Calculated properties

With HSE06-D3(BJ)//r²SCAN+rVV10, we obtain for the reaction AsH2C(CH3)3(g) + Cl* → AsHC(CH3)3* + HCl(g) (exchange with a surface group; the molecule's H atom bonds to the surface group's Cl atom, and the rest of the molecule stays on the surface) at a surface Ga atom on otherwise pristine GaP(110) surface (H adsorbed on a neighboring P atom, simulation cell of 1.25 nm²) (remark: not checked against measurements; no saddle was found) an intrinsic activation energy (adsorbed state to transition state) of 1.96 eV. Calculations on the etch step (*C)3Si• + SF6(g) → (*C)3SiF + SF5(g) (the dangling bond taking F from SF6) on (0001)-oriented 4H-SiC in which every outermost silicon atom carries one hydrogen atom (0.98 nm² supercell) with r²SCAN+rVV10 (remark: this method missed its lab check on barriers; on the hexagonally stacked one of this polytype's two terraces; semilocal DFT tends to lower or remove radicals' barriers) yield a barrier height ΔE‡ above the adsorbed pre-reaction complex of 0.18 eV, an energy of the transition state with respect to the infinitely separated reactants of 0.03 eV, a reverse barrier from the adsorbed products of 2.63 eV and an overall E_a (max. rise from any state to a later one, incl. desorption) of 0.26 eV. Calculations on the etch step CH3Cl(g) → CH3 (on 1 Sb) + Cl (on 1 Ga) (CH3Cl breaking its C-Cl bond) on unpassivated GaSb(110) surface (1.58 nm² supercell) with r²SCAN+rVV10 (remark: not checked against measurements) yield a barrier height ΔE‡ above the adsorbed pre-reaction complex of 0.50 eV, an energy of the transition state with respect to the infinitely separated reactants of 0.02 eV, a reverse activation barrier of 1.46 eV and an overall forward barrier (maximum energy rise between any two states in reaction order) of 0.50 eV. With HSE06-D3(BJ)//r²SCAN+rVV10, we obtain for the etch step (*Si)2(*SiBr)SiBr + H2O(g) → (*Si)2(*SiBr)Si(OH) + HBr(g) (H2O replacing Br) on Br-terminated Si(100)-(2×1) (one Br per dimer atom) (1.18 nm² supercell) (remark: r2SCAN+rVV10 missed its lab check on barriers; a higher saddle may lie on the way; the saddle covers only a later part of the step; the saddle may be that of another motion) a barrier height ΔE‡ above the adsorbed pre-reaction complex of 0.87 eV, an energy of the transition state with respect to the infinitely separated reactants of 0.62 eV and an overall E_a (max. rise from any state to a later one, incl. desorption) of 0.87 eV. Calculations on the ligand transfer O* + CF4 → O-CF3* + F*, which hands F to a top Ti atom (originally bonded to 5 O) on bare anatase TiO₂(101) surface (surface unit cell of 1.55 nm²) with ωB97M-V//r²SCAN+rVV10 (remark: not checked against measurements) yield a barrier height measured from the adsorbed state of 2.64 eV, an E_TS − E_separated reactants of 2.34 eV, a reverse activation barrier, E_a,rev of 3.69 eV and a largest cumulative energy rise between any state and a later one on the reaction pathway of 2.64 eV. Calculations on the etch step COF2(g) → COF (on 1 Al and 1 O) + F (on 1 Al), with the surface's O-Al parted (COF2 breaking its C-F bond) on unterminated a-Al₂O₃ slab (1.11 nm² supercell) with RPBE//r²SCAN+rVV10 (remark: not checked against measurements; one patch of a glass that a learned potential made; the path starts from an adduct; the saddle covers only a later part of the step) yield a barrier height ΔE‡ above the adsorbed pre-reaction complex of 0.02 eV and an energy of the transition state with respect to the infinitely separated reactants of -0.78 eV. Calculations on the reaction O-SiHMe2* + O3 → O-SiMe2(OOOH)* (oxidant's insertion; following O-H* + SiH2Me2 → O-SiHMe2* + H2; the grafted Si is bonded to one O of the surface) on α-cristobalite SiO2(101) with 4.9 single silanols per nm² (1.63 nm² cell) with HSE06-D3(BJ)//r²SCAN+rVV10 (remark: not checked against measurements; one determinant describes ozone poorly) yield a ΔE‡ (from the adsorbed state) of 0.20 eV, an E_TS − E(separated reactants) of -0.07 eV, a barrier for the reverse reaction of 3.79 eV and a max(E_j − E_i) over all states i and later states j of the reaction path of 0.20 eV. Calculations on the reaction Ge2H6(g) → GeH3* + GeH3* (dissociative adsorption; GeH3 goes to the Ge atom and GeH3 to the Sn atom) at neighbouring atoms of two dimers in one row (bare Ge and bare Sn) on H-terminated Ge(001)-(2×1) except at the reaction site (surface cell area 2.56 nm²) with RPBE//r²SCAN+rVV10 (remark: r2SCAN+rVV10 missed its lab check on barriers; a lower path may exist) yield a ΔE‡ (from the adsorbed state) of 0.97 eV, an E_TS − E(separated reactants) of 1.13 eV, a barrier for the reverse reaction of 2.24 eV and a max(E_j − E_i) over all states i and later states j of the reaction path of 1.13 eV. With HSE06-D3(BJ)//r²SCAN+rVV10 with a ωB97M-V cluster correction, we obtain for the reaction N-H* + Y(MeCp)3 → N-Y(MeCp)2* + MeCpH (first ligand exchange) on β-Si₃N₄(0001) (NH₂: 6.0/nm², NH: 6.0/nm²) (1.50 nm² surface cell) (remark: r2SCAN+rVV10 missed its lab check on barriers) an intrinsic activation energy (adsorbed state to transition state) of 2.00 eV, a barrier height measured from the separated reactants of 0.80 eV, a reverse barrier from the adsorbed products of 0.96 eV and an overall E_a (max. rise from any state to a later state, incl. desorption) of 2.00 eV. Calculations on the ligand transfer F* + SiF3Cl → Cl* + SiF4, which hands Cl to a top Li atom (originally bonded to 5 F) on LiF (100) surface (surface unit cell of 1.18 nm²) with RPBE//r²SCAN+rVV10 (remark: r2SCAN+rVV10 missed its lab check on barriers; a lower path may exist) yield a barrier height measured from the adsorbed state of 0.86 eV, an E_TS − E_separated reactants of 1.33 eV, a reverse barrier from the adsorbed products of 1.08 eV and an overall activation barrier including product desorption (maximum energy increase from any state to a subsequent one) of 1.33 eV. With r²SCAN+rVV10, we obtain for the ligand transfer F* + AlCl2(CH3) → Cl* + AlFCl(CH3), which hands Cl to a top Zn atom (originally bonded to 5 F) on ZnF₂ (110) surface (surface unit cell of 1.65 nm²) (remark: this method missed its lab check on barriers; no saddle was found) a barrier height measured from the adsorbed state of 2.28 eV. Calculations on the reaction O-H* + InMe3 → O-InMe2* + CH4 (first ligand exchange) on TiN(111), with a full layer of O in the places of the next N, and H on one O in three (0.93 nm² cell) with r²SCAN+rVV10 (remark: this method missed its lab check on barriers) yield a ΔE‡ (from the adsorbed state) of 0.30 eV, an E_TS − E(separated reactants) of -0.97 eV and a reverse barrier from the adsorbed products of 1.29 eV. Calculations on the etch step *GaF + HCl(g) → *GaF-Cl + H (on 1 N) (HCl splitting its H-Cl bond) on GaN(101̄0) surface with one terminal Ga-F bond per top-layer Ga and one terminal N-H bond per top-layer N (0.99 nm² supercell) with r²SCAN+rVV10 (remark: not checked against measurements) yield a barrier height ΔE‡ above the adsorbed pre-reaction complex of 2.45 eV, an energy of the transition state with respect to the infinitely separated reactants of 1.96 eV and a reverse activation barrier of 1.78 eV. Calculations on the reaction N2H4(g) → NH2* + NH2* (dissociative adsorption; NH2 goes to the Al adatom and NH2 to the Al rest atom) at an adatom and the nearest rest atom (bare Al and bare Al) on clean AlN(0001)-(2×2) surface with Al adatoms (surface cell area 1.00 nm²) with RPBE//r²SCAN+rVV10 (remark: r2SCAN+rVV10 missed its lab check on barriers; an electron probably moves on adsorption; the surface has already gained unpaired spins) yield a ΔE‡ (from the adsorbed state) of 0.43 eV. Calculations on the etch step (*Ge)2(*GeH)Si(OH) + H2O(g) → (*Ge)2Si(OH)2 + *GeH2 (H2O breaking the Si-Ge dimer bond) on Si0.5Ge0.5(100)-(2×1), with one H on each dimer atom (at the Si that starts bonded to O at 1.66, Ge at 2.39, Ge at 2.39 and Ge at 2.46 Å, whose 2.46 Å bond breaks, 1.22 nm² cell) with HSE06-D3(BJ)//r²SCAN+rVV10 with a ωB97M-V cluster correction (remark: r2SCAN+rVV10 missed its lab check on barriers; one random arrangement of the alloy) yield a barrier height ΔE‡ above the adsorbed pre-reaction complex of 1.26 eV. Calculations on the reaction InMe2* → InMe* + Me* (further dissociation; following InMe3 → InMe2* + Me*; the grafted In is bonded to two O of the surface) on bare m-HfO₂(1̄11) (1.31 nm² surface cell) with r²SCAN+rVV10 (remark: not checked against measurements) yield a barrier height ΔE‡ of 1.10 eV and an activation energy of the backward reaction of 0.02 eV. With r²SCAN+rVV10, we obtain for the reaction Zn(CH3)2(g) → ZnCH3* + CH3* (dissociative adsorption; ZnCH3 goes to the P atom and CH3 to the In atom) at two top atoms that face each other across a trough (bare In and bare P) on bare InP(110) surface (surface cell area 1.47 nm²) (remark: this method missed its lab check on barriers) a ΔE‡ (from the adsorbed state) of 0.22 eV, an E_TS − E(separated reactants) of -0.77 eV, a barrier for the reverse reaction of 0.14 eV and a max(E_j − E_i) over all states i and later states j of the reaction path of 0.22 eV. With RPBE//r²SCAN+rVV10, we obtain for the reaction WF6 → WF5* + F* (dissociative adsorption) on (110) face of tungsten with 0.5 monolayer of atomic oxygen in a (2×1) superstructure on threefold-coordinated hollow sites (surface cell area 1.13 nm²) (remark: r2SCAN+rVV10 missed its lab check on barriers; a structure isn't fully relaxed; the saddle covers only part of the step; the saddle may be that of another motion) a ΔE‡ (from the adsorbed state) of 0.60 eV, an E_TS − E(separated reactants) of 1.23 eV, a barrier for the reverse reaction of 0.74 eV and a max(E_j − E_i) over all states i and later states j of the reaction path of 1.23 eV. With RPBE//r²SCAN+rVV10, we obtain for the reaction SiH2(NEt2)2 → SiH2(NEt2)* + NEt2* (dissociative adsorption) on clean wurtzite ZnO(101̄0) surface (surface cell area 1.34 nm²) (remark: r2SCAN+rVV10 missed its lab check on barriers; a higher saddle may lie on the way; crowded by its periodic images; the saddle may be that of another motion) a ΔE‡ (from the adsorbed state) of 0.21 eV, an E_TS − E(separated reactants) of -0.01 eV and a barrier for the reverse reaction of 0.03 eV. Calculations on the reaction Sb (second layer) + Ge (top layer) → Sb (top layer) + Ge (second layer) (direct exchange between the top two layers; the two bonded atoms swap places directly, with no adatom or vacancy to help) on clean Ge(001)-2×1 (2.56 nm² cell) with RPBE//r²SCAN+rVV10 (remark: not checked against measurements; a bare dimer is flat rather than buckled in some state; the reference surface relaxed to a lower form) yield a kinetic barrier, largest minimum-to-TS energy rise of 1.01 eV and a backward barrier, largest climb from a minimum to a saddle of 1.52 eV. Calculations on the reaction O-H* + Si2Cl6 → O-Si(SiCl3)Cl2* + HCl (first ligand exchange; SiCl3 = trichlorosilyl) on hexagonal La₂O₃(0001) hydroxylated to 10.0 OH/nm² (surface cell area 1.20 nm²) with rev-vdW-DF2//r²SCAN+rVV10 (remark: r2SCAN+rVV10 missed its lab check on barriers; a higher saddle may lie on the way; a lower path may exist; the products lie above the transition state; the saddle covers only part of the step; the saddle may be that of another motion) yield a kinetic barrier, largest minimum-to-TS energy rise of 0.03 eV and an E_TS − E(separated reactants) of -2.34 eV. With RPBE//r²SCAN+rVV10, we obtain for the etch step (*Ge)SiBr3 + HF(g) → *GeH + SiBr3F(g) (HF breaking the last Si-Ge back bond) on hydrogen-terminated germanium (111) with one Ge-H bond per top-layer atom (1.25 nm² supercell) (remark: r2SCAN+rVV10 missed its lab check on barriers) a barrier height ΔE‡ above the adsorbed pre-reaction complex of 1.87 eV, an energy of the transition state with respect to the infinitely separated reactants of 1.86 eV and a reverse barrier from the adsorbed products of 2.93 eV. With r²SCAN on r²SCAN+rVV10 geometries, we obtain for the reaction Ga-O + CH3OH → Ga-OCH3 + H-O of one molecule with one Ga-O bond in non-crystalline InGaZnO₄ (typical Ga–O bond 1.86 Å, attacked Ga with 5 O, leaving O bonded to 2 Ga, 1 In and 1 Zn, angles to the bond 91°, 100° and 158°) (remark: barely checked against measurements; a learned potential made the glass; other bonds change too; probably about 0.2 eV too low, to judge by coupled cluster on molecules; the search is unsure in glasses with a metal; the attacked bond doesn't fully break) an activation energy relative to the molecule's lowest-energy state next to the bond of 0.77 eV. Calculations on the reaction Ge-S + HBr → Ge-Br + H-S of one molecule with one Ge-S bond in non-crystalline GeS₂ (for the bond with the lowest-lying transition state identified) with rev-vdW-DF2 on r²SCAN+rVV10 geometries (remark: barely checked against measurements; a learned potential made the glass; probably about 0.2 eV too low, to judge by coupled cluster on molecules; the molecule may have easier ways to react) yield an activation energy relative to the molecule's lowest-energy state next to the bond of 0.03 eV.